near-interfacial O_i defect in an a-Al2O3/a-InGaZn4O7 stack, 4.3 Å into the amorphous InGaZn4O7 from interface 1, bonded to 1 Ga + 1 In + 2 Zn at charge 0, bonded to 2 Al + 1 In + 1 Zn at charge -2 by r²SCAN (remark: one site in one model; a metastable level in HSE06; the glass itself may hold the carrier; the defect moves or rebonds away from this site; its depth differs with its charge; the same calculation in HSE06 missed its lab check) => E(0/-1) − EV, with EV of amorphous InGaZn4O7 1.22 eV
near-interfacial O_i defect in an a-HfO2/a-InGaZn4O7 stack, interface 1, depth 2.4 Å into a-HfO2, CN(Hf) = 3 and CN(O) = 1 for charge +2, CN(Hf) = 4 for charge -2 by TASK (remark: one site in one model; includes a wider rearrangement of the stack; the defect moves or rebonds away from this site; not converged with the cell's size; the same calculation in HSE06 missed its lab check) => E(0/-2) − EV, with EV of amorphous InGaZn4O7 1.14 eV